Crystal, Case, Theory, Remark, Result
bare Ru(0001), "inhibitor layer of dichlorodimethylsilane (bound by SiMe2Cl2 → SiC2H5Cl2* + ½ H2), 1.57 nm² cell", optB88-vdW//r2SCAN+rVV10, r2SCAN+rVV10 missed its lab check on layers' densities and losses, reaction energy per molecule for raising the grafting density from 0 to 0.6 nm⁻² -0.61 eV
aqueous cleavage of the Si-O bond of SiF3-OGe(OH)3 (a cluster model of SiGe's oxide) by water (helped by H3PO4), "3 additional explicit water molecules, 1 M etchant, associative mechanism", B3LYP-D4/C-PCM, this method missed its lab check, rise in G at 25 °C evaluated between the same two points as the ωB97M-V barrier 30.5 kJ/mol
a single Ru adatom on fcc Co(111), -, transition-state theory on r2SCAN+rVV10 with RPBE's prefactor, "this method missed its lab check on barriers; only a scale, as the barrier is under 3 kT", per-path rate constant for hopping in the lowest-barrier direction at 25 °C 4.9e+11 s⁻¹; per-path rate constant for hopping in the lowest-barrier direction at 100 °C 6.5e+11 s⁻¹; per-path rate constant for hopping in the lowest-barrier direction at 250 °C 9e+11 s⁻¹; per-path rate constant for hopping in the lowest-barrier direction at 400 °C 1.1e+12 s⁻¹
"near-interfacial V_O defect containing 2 added F atoms, a-HfO₂ on a-In₃GaZn₂O₈", "z = 0.5 Å into amorphous In₃GaZn₂O₈, with z = 0 at interface 2", HISS, one site in one model; shallow levels aren't counted, thermodynamically stable charge state for all Fermi levels in the gap of amorphous In₃GaZn₂O₈ 0.00 e